[MACE-MPA-0 (machine-learned potential)] w-BN (space group P63mc), +3% uniaxial strain along [11-20]: energy relative to the unstrained structure = 12.22 meV atom⁻¹, axial stress under uniaxial loading (tensile positive) = 21.73 GPa
[MACE-MPA-0 (machine-learned potential)] Ge4 Si1 Sn3 (space group Cm), +1% biaxial strain in the (001) plane: energy relative to the unstrained structure = 1.370 meV atom⁻¹, average in-plane stress (tensile positive) = 0.791 GPa
[PET-MAD-S 1.6 (machine-learned potential)] NaLiNb2O6 (space group R3), +3.6% biaxial strain in the (0001) plane, other dimensions held: energy relative to the unstrained structure = 18.98 meV atom⁻¹, average in-plane stress (tensile positive) = 6.622 GPa
[LDA] K3 P1 (space group P6₃/mmc), +3.6% shear strain between [1-100] and [0001]: energy relative to the unstrained structure = 0.786 meV atom⁻¹, shear stress σ_s = 0.217 GPa